Simulation summary

Task: estimate the PBEsol result for Si: the Si(001) surface with 1 B, 2 Cl and 3 Si added, structure eb8de4.
Answer: energy relative to the starting structure -2.54 eV

Task: estimate the PBEsol result for TiN: the TiN(001) surface with 2 Al added and 1 N removed, structure 66048e.
Answer: energy relative to the starting structure 3.02 eV

Task: estimate the PBEsol result for Al2O3: the α-Al2O3(0001) surface with 2 F, 2 O and 2 H added, structure 09bb83.
Answer: energy relative to the starting structure -0.34 eV

Task: estimate the r2SCAN result for HfO2: polar orthorhombic HfO2 with 1 H added, in charge state +1, structure bc008b.
Answer: energy relative to the starting structure -0.93 eV

Task: estimate the PBEsol result for SiC: 4H-SiC with 2 Al, 1 C and 1 N added, and 2 Si removed, in charge state −2, structure 21e48a.
Answer: energy relative to the starting structure -4.79 eV

Q: What does PBEsol give for SiO2: α-quartz with 2 O and 2 H added, structure 0962ea?
A: The energy relative to the starting structure is 0.27 eV.

Task: estimate the PBEsol result for GaN: the GaN(10−10) surface with 4 Mg added and 3 Ga removed, structure 040ab9.
Answer: energy relative to the starting structure -1.21 eV